First-principles data

[HISS] an O vacancy with added 2 Cl near the interface of amorphous SiO2 on amorphous InGaZnO4 (model 2), 1.2 Å into the amorphous InGaZnO4 from interface 1 (remark: one site in one model; includes a wider rearrangement of the stack; not checked against measurements): binding energy (positive if bound) relative to 2 free Cl atoms (charge +1 before and after) = 4.18 eV, binding energy (positive if bound) relative to 2 free Cl atoms (charge 0 before and after) = 5.84 eV, binding energy (positive if bound) relative to 2 free Cl atoms (Fermi level at the CBM of amorphous InGaZnO4) = 5.84 eV